Compound & Symmetry & Case & Functional & Remark & Result \\
\hline
nickel interstitial in amorphous La$_2$O$_3$ & - & q = +2, mean over supercells & r2SCAN & a learned potential made the glass & Bader charge of Ni at the start of migration 1.05 e; total magnetisation at the starting point of the migration path 1.3 μ_B; minimum Ni–neighbour separation at the beginning of the migration path 1.89 Å; distortion energy of the amorphous matrix in the initial state of migration 2.31 eV \\
Si(111), with one OH on each top Si atom & - & surface O atom (bonded to H and Si, and to Zr of the adsorbate; donating an H bond to Cl; level with the adsorbate-free surface's top heavy atom) beside reacted ZrCl4 (split into Cl3Zr (on O) and Cl (with no bond to the surface)), coverage 0.87 per nm² & r²SCAN on r²SCAN+rVV10 geometries & an idealized termination; other products may be lower & atoms-in-molecules (AIM) charge on O in the ground state -1.48 e; final-state partial charge on O from Bader analysis, including the charge of the core hole -0.90 e \\
amorphous Ga-Zn oxide (Ga:Zn = 5:1) & - & Ga atom (bonded to 4 O; 3.01 Å from the defect) at an O vacancy holding two H (charge 0; as two H on metals; the missing O was bonded to 3 Ga; nearest metals Ga at 1.7 Å, Ga at 1.9 Å, Ga at 2.1 Å, Zn at 2.9 Å and Ga at 3.0 Å) & r2SCAN & not checked against measurements; a learned potential made the glass; with the core hole its sign may differ & initial-state Ga 1s binding energy relative to the average for gallium in the defect-free film 0.16 eV; initial-state Ga 1s core-level shift (CLS) from the same atom's binding energy in the pristine structure 0.00 eV \\
c-BN & - & boron-site copper, net spin moment: 1 μB for charge -1, 0 μB for charge -2 & HSE06 & - & offset ΔQ of the potential energy curve minima for charge states -1 and -2 0.47 amu^½ Å; ΔR$_{max}$ between charge states -1 and -2 0.05 Å \\
pristine surface of amorphous Al$_2$O$_3$ & - & surface Al atom (bonded to 3 O, and to C of the adsorbate; level with the adsorbate-free surface's top heavy atom) beside intact adsorbed InMe3, surface concentration Γ = 0.90 nm⁻² & PBEsol ΔSCF on r²SCAN+rVV10 geometries & its lab check passed, but had no case like this; one small patch, and a learned potential made the glass; partly dissociated, with a bond stretched by over 18%; at best metastable, as a reacted form is lower & XPS chemical shift of Al 2p3/2 from the substrate component -1.12 eV \\
monoclinic Ga$_2$O$_3$ & - & gallium-site lithium next to a vacancy on the oxygen sublattice, charge +1, spin 1/2, on the Ga site with 4 O at a mean 1.84 Å and the O site with 3 Ga at a mean 1.91 Å, about C1 symmetry, nucleus: Ga with 4 O at 1.83 to 1.86 Å, 3.32 Å from the atom with the most spin & HSE06 & - & C$_Q$(⁶⁹Ga) 16.7 MHz; electric field gradient asymmetry parameter 0.89; net unpaired spin inside the atomic Voronoi polyhedron -0.002 electrons; spin-up minus spin-down s occupation in the atom's PAW sphere -0.001 electrons; spin-up minus spin-down p occupation in the atom's PAW sphere -0.002 electrons; atomic d spin population ρ$_d$ (PAW sphere) 0.001 electrons \\
gas-phase dissociation SbMe2Ph → SbMe2 + Ph & - & - & CCSD(T)//ωB97X-D3(BJ) & not checked against measurements & bond dissociation energy (BDE) at 0 K 3.00 eV \\
Co & Fm-3m & Ti-Ti pair (Ti on Co's site), 108-site supercell, 2.70 Å apart on lattice sites 2.48 Å apart, 4 shared host neighbours, parallel moments & r2SCAN & - & relaxation volume difference ΔΩ$_{rel}$ (pair minus sum of isolated defects) 0.2 Å³; maximum host-atom displacement 0.08 Å; net Bader charge of titanium 1.27 e; shortest Ti-Co interatomic distance 2.45 Å; offset Δr(Ti) from the lattice site 0.11 Å \\
α-cristobalite SiO2(101) with 4.9 single silanols per nm² & - & Mn atom (in HMnO; bonded to O, and to 2 O of the surface) of the adsorbed product of the step O-Mn(EtCp)* + H2O → O-Mn(OH)* + EtCpH (earlier: Mn(EtCp)2 binds at O-H and loses EtCp as EtCpH), coverage 0.61 per nm² & r²SCAN on r²SCAN+rVV10 geometries & the product may have lower forms; less sure, as electrons probably drifted into a level that the hole pulls down & final-state partial charge on Mn from Bader analysis, including the charge of the core hole 1.71 e; m$_{spin}$ at the Mn site (core hole present) 3.81 μ_B; Bader electron gain ΔN of the adsorbate in response to core ionization (overestimates the transferred charge) 0.54 \\
enol-form Hacac on the clean Cu(110) surface & - & not dissociated, surface concentration 0.93E14 cm-2 & r²SCAN+rVV10 & - & adsorption-induced deformation energy of the surface 0.13 eV; ΔE$_{def}$ of the adsorbate 0.48 eV; ΔE$_{int}$ of the deformed adsorbate and slab -1.85 eV; nonlocal dispersion component of E$_{ads}$ -0.60 eV \\
2H-WS2 & P63/mmc & C on S's site next to a vacancy of W, 2H polytype, at the measured lattice, charge -2, C1 symmetry & HSE06 & - & average distance between the defect C atom and 2 neighboring S atoms 1.781 Å \\
F_O defect in a-In-Ga-Zn-O with a cation ratio of In:Ga:Zn = 2:1:1 & - & O site originally coordinated by Ga (1.84 Å), Zn (1.86 Å) and In (2.14 Å) & r2SCAN & a learned potential made the glass; not checked against measurements; one site in one model; includes a lasting rearrangement of the glass & Fermi level, counted upwards from the conduction band minimum, at which the ion takes two electrons and parts into a neutral O vacancy and a distant ion (charge +1) 0.93 eV \\